HSE06 ΔSCF on r2SCAN+rVV10 geometries gives a C atom (in a molecule with no bond to the surface; bonded to 3 H and C; one of 2 alike) of intact adsorbed iPrOH on α-cristobalite SiO2(101) with 2.4 OSiMe3 and 2.4 OH per nm² (coverage 0.61 per nm²) (remark: not checked against measurements; one of several forms of this termination) a core-level C 1s binding-energy shift (relative to C bonded to 3 H and C in gaseous iPrOH) of -1.04 eV.